DFT results

At the r2SCAN level, CuGa2PtSr (Cmme, No. 67) shows a density of states within about 0.4 eV of the Fermi level of 0.436 states/eV per atom.
At the LDA level, Mg3SeTe2 (Cc, No. 9) shows a calculated widest gap near the Fermi level of 2.215 eV and a calculated gap between filled and empty levels of 2.215 eV.
According to optB86b-vdW, P substituting for As in In2Ga5As2Sb5 (Imm2) (1 in 4) (remark: doubtful: it includes the strain energy of another functional's geometry) has a substitution energy of 0.02 eV.
According to r2SCAN, Ag substituting for Ir in Y4IrIn (F-43m) (1 in 4) has a substitution energy of 1.77 eV.
According to HSE06, ClEuH (P4/nmm, No. 129) has a magnetic moment of 2.33 μB/atom.
At the mBEEF level, AlF6Fe (R-3, No. 148) shows a largest spin moment on one atom of 4.331 μB.
At the HISS level, the (11-20) surface of MnPbTeO6 (P312) (5.1 Å film) (remark: not the ground state) shows an electron affinity of 4.97 eV.
According to HSE06, Sb replacing Zn (Sb_Zn) in wurtzite SZn (Sb doping level: 25%) (remark: doubtful) has a net spin moment of the cell of 0.125 μB and a largest spin moment on one atom of 0.035 μB.
According to HSE06, a neutral Zr vacancy (next to 1 N) in Zr2Nb2CN (P4mm) (24-atom cell) has a density of states within about 0.4 eV of the Fermi level of 0.563 states/eV per atom.
According to PET-OMat-S (machine-learned potential), AuCoSn2 (P-3m1, No. 164) has an elastic constant C44 of 47.57 GPa and a Poisson's ratio (Hill average) of 0.325.
At the r2SCAN level, Ba3LaAg4 (P4/mmm) shows a formation energy of -0.23 eV/atom.
At the BEEF-vdW level, the (010) surface of Ti3C2O (C2/m) (13.6 Å film) (remark: doubtful: it includes the strain energy of another functional's geometry) shows a surface energy of 2.41 J/m2.
At the r2SCAN level, Au replacing Sc (Au_Sc) in wolframite-type NbO4Sc (substituted fraction x = 1/4) shows a substitution energy of 11.28 eV.
At the GAM level, the (010) surface plane of Cu3InO2 (Cmce, No. 64) (11.0 Å thick) (remark: doubtful: it includes the strain energy of another functional's geometry) shows a surface energy of 0.11 J/m2.
At the PBEsol level, the (110) surface plane of RhSbY (F-43m, No. 216) (11.4 Å thick) shows a density of states within about 0.2 eV of the Fermi level of 0.782 states/eV per atom.
According to WC, a neutral N monovacancy (V_N) (next to 5 Hf and 1 Nb) in Hf4N5Nb (I4/m, No. 87) (30-atom supercell, referenced to the pure elements) (remark: doubtful: it includes the strain energy of another functional's geometry) has a formation energy of 3.93 eV.
At the r2SCAN level, O substituting for N (site 6 of 7) in Hf5ZrVN7 (R3m) (14.3% O) (remark: not the ground state; doubtful) shows a density of states within about 0.4 eV of the Fermi level of 0.415 states/eV per atom.
According to PBEsol, Cu3NaS2SeTeZr (Cm, No. 8) has a static dielectric constant of 9.2.
According to r2SCAN+D3(BJ), an ultrathin sheet of 1T-CS2Ta2 (1 ML) has a mean distance to the nearest neighbour of 2.329 Å, a height between the outermost atoms of 5.575 Å and a lattice constant a of 3.273 Å.
At the AM05 level, Ca4Ga8Ge3Sn (I4/mmm, No. 139) (remark: doubtful: it includes the strain energy of another functional's geometry) shows a formation energy of -0.33 eV/atom.
At the PBEsol+D3(BJ) level, Pb substituting for Sn in Cd2SnSiAs4 (I-4) (1 in 4) (remark: doubtful: it includes the strain energy of another functional's geometry) shows a substitution energy of 0.76 eV.
At the PBEsol level, the (100) surface plane of MnNb8 (I4/mmm, No. 139) (14.5 Å thick) shows a work function of 3.82 eV.
According to MACE-MPA-0 (machine-learned potential), AlGa3P3Sb (R3m, No. 160) has a volume of 22.8 Å³/atom.
At the r2SCAN level, Sc8Se3Si4Te (R-3m, No. 166) shows a formation energy of -1.26 eV/atom.
At the r2SCAN level, Ga replacing Mg (Ga_Mg) in orthorhombic GeMgN2 (substituted fraction x = 1/8) shows a lattice constant a of 5.531 Å, a lattice constant b of 6.591 Å, a lattice constant c of 5.197 Å, a mean distance from the doped site to its 4 nearest neighbours of 2.001 Å and a change in volume per atom of 0.889 %.
According to PET-OMat-S (machine-learned potential), neutral C at an interstitial site (C_i) in HfMoSi (Pnma, No. 62) (24-atom supercell, referenced to the pure elements) has a formation energy of 1.07 eV.
At the PBEsol+DMFT level, the (100) surface plane of AuCuNi2 (I-4m2, No. 119) (3.7 Å thick) shows a largest lasting moment of a d shell in the paramagnet of 0.664 μB, a largest instantaneous moment of a d shell of 1.021 μB and a mass enhancement of the quasiparticles of 5.015.
According to r2SCAN+SOC, PdTaZn2 (P4/mmm, No. 123) has a formation energy of -0.25 eV/atom.
At the PBEsol level, the neutral Hf self-interstitial (Hf_i) in HfPbS4Tl2 (C2/c, No. 15) (32-atom supercell, referenced to the pure elements) shows a formation energy of 1.64 eV.
At the r2SCAN level, K replacing Cs (K_Cs) in CsF2 (I4/mmm, No. 139) (K doping level: 20%) shows a lattice constant a of 4.087 Å, a lattice constant c of 7.256 Å, a mean distance from the doped site to its 2 nearest neighbours of 2.605 Å and a change in volume per atom of -4.806 %.
At the r2SCAN level, B4InPSb4 (I-4, No. 82) shows a calculated widest gap near the Fermi level of 0.881 eV and a calculated gap between filled and empty levels of 0.881 eV.
According to PBEsol, neutral O at an interstitial site (O_i) in AlPt2 (I4/mmm, No. 139) (27-atom supercell) has a density of states within about 0.4 eV of the Fermi level of 0.350 states/eV per atom.